Calculated properties

thermal ALD, Co(tmeda)Cl₂ → O₂, Co on Co(0001), doses: 10 Pa for 2 s then 100 Pa for 10 s, with 5 s purges, tmeda: tetramethylethylenediamine | a mean-field microkinetic model on r²SCAN+rVV10//rev-vdW-DF2 (worse than guessing on published processes) (remark: this model missed its lab check; the model has no sink for the precursor's carbon, so any that stays limits growth; no growth of Co, with solid C favoured; that may be false, as this functional puts deposition too far uphill) | net growth per cycle (GPC) of Co at 200 °C: 0.00 atoms/nm²
thermally activated ALD of CoSi₂ on cobalt/silicon-terminated CoSi₂(110) from the diazadiene complex [Co(iPr-dad)2], followed by SiHCl₃ and finally H₂, doses: 10 Pa for 2 s then 100 Pa for 10 s then 100 Pa for 10 s, with 5 s purges, iPr-dad: 1,4-diisopropyl-1,4-diazabutadiene | a mean-field microkinetic model on r²SCAN+rVV10//rev-vdW-DF2 (worse than guessing on published processes) (remark: this model missed its lab check; the model has no sink for the precursor's carbon, so any that stays limits growth; some by-products' volatility is assumed; no growth of CoSi2, with solid Si3N4 favoured; that may be false, as this functional puts deposition too far uphill) | net growth per cycle (GPC) of Co at 100 °C: 0.00 atoms/nm² | net growth per cycle (GPC) of Si at 100 °C: 0.00 atoms/nm² | net growth per cycle (GPC) of Co at 200 °C: 0.00 atoms/nm² | net growth per cycle (GPC) of Si at 200 °C: 0.00 atoms/nm² | net growth per cycle (GPC) of Co at 300 °C: 0.00 atoms/nm² | net growth per cycle (GPC) of Si at 300 °C: 0.00 atoms/nm²